First-principles data

crystal, symmetry, method, volume [Å³/atom]
TiGe, F-43m, DFT (PBEsol), 23.9